Simulation summary

AgAlTe2 [I-42d]; Boltzmann equation in the hybrid HSE06; κC/(κP + κC) at 300 K (phonon BTE, HSE06) 4.00 %; highest-to-lowest directional ratio of lattice thermal conductivity κl at 300 K obtained by solving the BTE with HSE06 1.07; smallest eigenvalue of κ_lat (HSE06, phonon BTE, T = 300 K) 1.87 W m-1 K-1; average phonon linewidth-to-frequency ratio at 300 K from the Boltzmann transport equation with HSE06 2.20 %; κl,avg (HSE06, T = 300 K) 1.96 W m-1 K-1
BaO₄Tb₂ [Pnma, no. 62]; Boltzmann equation in the hybrid HSE06; κC/(κP + κC) at 300 K (phonon BTE, HSE06) 8.31 %; highest-to-lowest directional ratio of lattice thermal conductivity κl at 300 K obtained by solving the BTE with HSE06 2.47; smallest eigenvalue of κ_lat (HSE06, phonon BTE, T = 300 K) 3.16 W m-1 K-1; average phonon linewidth-to-frequency ratio at 300 K from the Boltzmann transport equation with HSE06 2.61 %; κl,avg (HSE06, T = 300 K) 4.9 W m-1 K-1